Computed values

Formula & Symmetry & Functional & L* & Redness (a*) & Colour coordinate b* & C* (CIELAB color) \\
\hline
tetragonal Hf$_2$PdSi$_2$ & P4/mbm, tetragonal & r2SCAN & 74 & 4 & 1 & 4 \\